Calculated properties

According to GGA-PBEsol, rhombohedral Ba$_{3}$Sc$_{4}$O$_{9}$ (barium scandium oxide) (space group R$\bar{3}$) (-2% biaxial strain in the (0001) plane) (remark: doubtful: the cell's symmetry or starting geometry may have kept it from a lower structure) has an energy relative to the unstrained cell of 11.29 meV/atom. According to GGA-PBEsol, monoclinic BaSiP$_{2}$O$_{8}$ (space group C2/m) (-0.8% biaxial strain in the (001) plane) has an energy relative to the unstrained cell of 1.566 meV/atom and a mean in-plane stress, positive in tension of -2.118 GPa. At the PET-OMat-S (machine-learned potential) level, trigonal FeCoSi (iron cobalt silicide) (space group P3m1) (+1% biaxial strain in the (11-20) plane) shows an energy relative to the unstrained cell of 2.321 meV/atom and a mean in-plane stress, positive in tension of 3.336 GPa. According to MACE-MPA-0+D3(BJ) (machine-learned potential), tetragonal perovskite potassium metaniobate (+1.8% shear strain between [110] and [001]) has an energy relative to the unstrained cell of 0.360 meV/atom and a shear stress of 1.210 GPa.